DFT results

Crystal	Symmetry	System	Method	Remark	Result
Sc4In2Al3GaN10	Cm	-	PBEsol	-	mean distance from Al to its 6 nearest neighbours 2.102 Å; mean distance from Ga to its 6 nearest neighbours 2.139 Å
WMoS3Te	Imm2	neutral Mo vacancy (site 1 of 2), 24-atom cell	PBE+D3(BJ)	doubtful: the moment doesn't fit the electron count, so bands are partly filled on this k-mesh	net spin moment of the cell 1.75 μB; largest spin moment on one atom 0.253 μB
ordered In₀.₆₂₅Ga₀.₃₇₅Se₀.₆₂₅S₀.₃₇₅	P1	neutral antisite Se on the In sublattice (Se(In)) (site 5 of 5), supercell size: 32 atoms, reference: pure elements	PBE+D4	doubtful: it includes the strain energy of another functional's geometry	formation energy 2.1 eV
Cd₃SSe₂	Imm2	(010) surface, slab thickness = 19.1 Å	PBE	-	electron affinity 4.8 eV
InBP₂	R3m	P-site Se (Se(P)) (4-fold site), on 1 of 14 sublattice sites	vdW-DF	doubtful	density of states within about 0.4 eV of the Fermi level 0.157 states/eV per atom
GeTe	-	film with its surfaces parallel to the (112̄0) planes, roughly 8 Å in thickness, outermost Ge sites occupied by Cd	HSE06	-	calculated smallest direct gap 1.554 eV
MnFe₃	P4/mmm	neutral antisite Fe on the Mn sublattice (Fe(Mn)), periodic cell with 32 atoms	PBEsol	-	density of states within about 0.4 eV of the Fermi level 1.070 states/eV per atom; spin polarisation near the Fermi level 39.77 %; net spin moment of the cell 58.71 μB; largest spin moment on one atom 2.330 μB
ε-Cu3Sn	Pmmn	(100) surface, 4.3 Å film	r2SCAN	-	surface energy 1.0 J/m2